Simulation summary

[r2SCAN meta-GGA] Pb3SnS4 in C2/m: unit-cell edge length a = 13.92 Å, length of lattice vector b = 4.197 Å, c lattice constant = 7.270 Å, mass density = 6.897 g/cm³, mean nearest-neighbour distance = 2.941 Å, conventional unit cell angle β = 100.0 degrees
[DFT (PBEsol)] Cu2CdTiS2Se2 in Fmm2: average electron effective mass = 0.81 m_e
[DFT-LDA] ScBrI2 in C2/m, external pressure of 6 GPa: average volume per atom = 27 A^3/atom
[r2SCAN meta-GGA] V3Mo2Rh in P4/mmm: average volume per atom = 14 A^3/atom
[HSE06 hybrid DFT] RhPtAl2 in Fm-3m: DOS within ~0.2 eV of E_F = 0.529 states/eV per atom, average v_F = 5.982 10⁵ m/s
[DFT (PBEsol)] GaB2P2Sb in P3m1, external pressure of 20 GPa: lowest Γ-point phonon frequency excluding acoustic modes (imaginary reported as negative) = 69.66 1/cm
[DFT (PBEsol)] Sc2Ti2O7 in C2/m: ΔH_f = -3.4 eV atom⁻¹
[MACE-MPA-0 (machine-learned potential)] Zn2SnSiAs4 in I-42m, external pressure of 0.5 GPa (remark: without LO-TO splitting): ω_max(Γ) = 371 1/cm
[r2SCAN meta-GGA] Cs2SnCl2I2 in I4/mmm: average volume per atom = 43 A^3/atom
[N12] K2AlH5 in P4/mmm (remark: without LO-TO splitting): ω_max(Γ) = 1506 1/cm
[GAM] Tl3NbO4 in Imm2: average electron effective mass = 0.72 m_e
[rVV10] SrIn2I4 in C2/m, -1.6% biaxial strain in the (010) plane: average volume per atom = 42 A^3/atom